{"compound": "cleavage of (CH3)3CNH2* into CH3C(CH2)(CH3)NH2* and H* on the (111) face of iridium predosed with 2.5 Me-amd per square nanometre", "system": "1.61 nm² cell, Me-amd: N,N'-dimethylacetamidinate", "method": "RPBE//rev-vdW-DF2", "remark": "the clean surface's cell may differ in width", "change in transition-state energy from the clean surface, with both energies relative to the gas [eV]": 1.42}
{"compound": "the transition state of the gas-phase ligand exchange ReF6 + Al(CH3)2Cl → ReClF5 + Al(CH3)2F", "system": "doublet path, step 2 of 2", "method": "ωB97X-D3(BJ)", "d(Re–F) for the bond broken by the reaction [Å]": 2.64, "Mayer bond order (MBO) of the Re–F bond cleaved during the reaction": 0.15, "d(Al–Cl) for the bond broken by the reaction [Å]": 2.54, "Mayer bond order (MBO) of the Al–Cl bond cleaved during the reaction": 0.31, "Re-Cl bond distance (bond that forms during the reaction) [Å]": 2.31, "Mayer bond order of the Re–Cl bond formed in the reaction": 0.91}
{"compound": "amorphous In-Ga-Zn oxide (In:Ga:Zn = 3:2:1)", "system": "O atom (bonded to 2 In and 2 Ga; 3.90 Å from the defect) at interstitial H (charge +1; as a hydroxyl; nearest metals Zn at 2.3 Å, Ga at 2.4 Å, In at 2.6 Å, Ga at 3.0 Å and In at 3.0 Å)", "method": "r2SCAN", "remark": "such values missed their lab check; a learned potential made the glass", "¹⁷O quadrupole coupling C_Q (eQV_zz/h) [MHz]": -1.99, "electric-field-gradient (EFG) asymmetry η": 0.86}
{"compound": "Si3Ge (P-4m2) with O on 6.25% of the Ge sites (7.5×10²⁰ cm⁻³)", "system": "ordered alloy, periodic array of neutral dopants, at the undoped r2SCAN lattice, site symmetry mm2, no spin-orbit coupling", "method": "r2SCAN", "remark": "not checked against measurements", "E(lowest split CBM level, doped) − E_CBM(undoped) [eV]": -1.531, "spectral weight of the lowest level of the split conduction band edge [%]": 8, "conduction band edge shift ΔE_c on doping (second-lowest split level) [eV]": 0.218, "spectral weight of the second-lowest level formed by splitting of the conduction band edge E_c [%]": 83}
{"compound": "oxidative addition MoBr4(g) + H2O(g) → MoH(OH)Br4(g)", "method": "ωB97M-V//ωB97X-D3(BJ)", "remark": "this method missed its lab check on transition metals' reaction enthalpies; a species has a lower, rearranged form; the path may end in a higher isomer of the product", "ΔH of reaction at 298 K [kJ mol⁻¹]": 132.4, "Gibbs free energy of the products relative to the reactants at 100 °C and 1 bar [kJ mol⁻¹]": 189.4, "Gibbs free energy of the products relative to the reactants at 200 °C and 1 bar [kJ mol⁻¹]": 204.2, "Gibbs free energy of the products relative to the reactants at 300 °C and 1 bar [kJ mol⁻¹]": 218.7, "Gibbs free energy of the products relative to the reactants at 400 °C and 1 bar [kJ mol⁻¹]": 233.0}
{"compound": "MoN", "space_group": "Pnma", "system": "F at a vacancy trap on the N sublattice, F adjacent to 6 Mo and 2 N, including the cost of creating the N vacancy, relative to gas-phase F2 and pure nitrogen", "method": "RPBE on rescaled r²SCAN geometries", "remark": "not checked against measurements; the defect's cell may have distorted, which slightly raises its energy", "E_sol (no ZPE) [eV]": 0.20, "dissolution energy with r2SCAN zero-point correction [eV]": 0.23}
{"compound": "outward diffusion of B at the Al/Rh-terminated RhAl(110) surface", "system": "1.3 B atoms/nm², from its most stable site up to 2.15 Å deep to that on the surface", "method": "BEEF-vdW on rescaled rev-vdW-DF2 geometries", "remark": "not checked against measurements; run without spin, though it may be magnetic", "overall activation energy (no ZPE) [eV]": 0.08}
{"compound": "clean Ge(100) surface with the p(2×2) buckled-dimer reconstruction", "system": "one impact of a neutral 25 eV Ar atom, normal incidence, impact parameter 1.00 Å to Ge (1.6 Å below the top) and 1.57 Å to another Ge (3.0 Å below the top), slab at 0 K, depths below the host's highest atom, negative above it", "method": "r²SCAN molecular dynamics", "remark": "one trajectory, not a mean", "potential energy gain after 1.2 fs [eV]": -0.03, "potential energy gain after 7.1 fs [eV]": 0.02, "potential energy gain after 13 fs [eV]": 0.37, "potential energy gain after 19 fs [eV]": 1.86, "potential energy gain after 25.4 fs [eV]": 5.98, "potential energy gain after 32.9 fs [eV]": 11.21}
{"compound": "amorphous In-Ga-Zn oxide (In:Ga:Zn = 1:2:1)", "system": "O atom (of a hydroxyl; neighbours Ga at 1.89 Å (which has 4 O), In at 2.23 Å (6 O); H at 0.975 Å; 0.98 Å from the defect) at interstitial H (charge +1; as a hydroxyl; nearest metals Ga at 2.5 Å, In at 2.7 Å, In at 3.0 Å, Zn at 3.0 Å and Ga at 3.1 Å)", "method": "r²SCAN with a full core hole", "remark": "such values missed their lab check; a learned potential made the glass", "O K-edge absorption onset shift relative to the same atom without the defect [eV]": 2.21, "O K-edge XAS spectral centroid relative to that of the same atom in the absence of the defect [eV]": 1.02}
{"compound": "adsorbate-free Ta(110) surface", "system": "ordered monolayer of the alkyne C8H6 (R-C≡CH → RCC* + ½ H2, R = phenyl)", "method": "rev-vdW-DF2", "remark": "this kind of calculation missed its lab check", "most favourable monolayer density in terms of energy per molecule (of 3.72, 4.35 and 5.21) [molecules/nm²]": 3.72}
{"compound": "Ge–Ge bond-breaking reaction between water and GeH(OH)2-GeH3 (a cluster representing germanium) under aqueous conditions with H3PO4 as the assisting species", "system": "direct mechanism with no adduct intermediate, 3 additional explicit waters, etchant concentration 1 mol/L", "method": "LC-ωPBE-D3(BJ)/SMD//B3LYP-D4", "remark": "this method missed its lab check; the change with temperature is unreliable; ωB97M-V's barriers for Ge and SiGe are far above those from measured etch rates", "log10(k_Eyring/s⁻¹) per bond at 80 °C with 1 mol/L etchant": -13.1, "log10(k_Eyring/s⁻¹) per bond at 160 °C with 1 mol/L etchant": -10.2}
{"compound": "α-Al2O3", "system": "substitutional C impurity at the O site next to a substitutional F impurity at the O site (C(O)–F(O)), net charge +1, spin quantum number 1, approx. C1 local symmetry", "method": "PBEsol on HSE06 geometries", "remark": "such values missed their lab check; the ground state is unsure; not corrected for spin contamination; values under 150 MHz may be the supercell's", "spin-spin contribution to the zero-field splitting D [MHz]": 18118, "magnitude of the transverse zero-field splitting from dipolar spin-spin coupling alone [MHz]": 110}
{"compound": "gas-phase reaction Al(CH3)3 + CH3SH → Al(CH3S)(CH3)2 + CH4", "method": "ωB97X-D3(BJ)", "activation entropy at 298 K and 1 bar relative to the separated reactants on the singlet surface [J/(mol K)]": -166.9, "ZPE correction to the singlet barrier height measured from the isolated reactants [kJ mol⁻¹]": 2.2}
{"compound": "Al7BN8", "space_group": "Cm", "system": "W in an interstitial position (W(i)), ordered phase of the alloy", "method": "r2SCAN", "remark": "the spin is unsure; a lower state may be missing", "number of unpaired spins in charge state +6": 0.0, "number of unpaired spins in charge state +5": 1, "number of unpaired spins in charge state +4": 0.0, "number of unpaired spins in charge state +2": 2, "number of unpaired spins in charge state +1": 1, "number of unpaired spins in charge state 0": 0.0}
{"compound": "clean m-HfO2(-111)", "system": "C atom (bonded to 3 H and C) of intact adsorbed Pt(MeCp)Me3, at a coverage of 0.76/nm²", "method": "PBEsol ΔSCF on r²SCAN+rVV10 geometries", "remark": "not checked against measurements", "core-level C 1s binding-energy shift (relative to C bonded to 3 H and C in gaseous Pt(MeCp)Me3) [eV]": -0.51}
{"compound": "a-In-Zn-O (cation ratio In:Zn = 1:3)", "system": "O atom (bonded to 1 In and 3 Zn; 3.35 Å from the defect) at interstitial H (charge -1; as a hydroxyl; nearest metals Zn at 2.4 Å, Zn at 2.4 Å, Zn at 2.7 Å, Zn at 2.8 Å and Zn at 2.9 Å)", "method": "r2SCAN", "remark": "such values missed their lab check; a learned potential made the glass; it may ionize in a larger cell; metals trap two of the electrons, and in HSE06 such forms are almost never as stable as charge +1; includes a lasting rearrangement of the glass", "¹⁷O quadrupole coupling C_Q (eQV_zz/h) [MHz]": 1.69, "electric-field-gradient (EFG) asymmetry η": 0.74}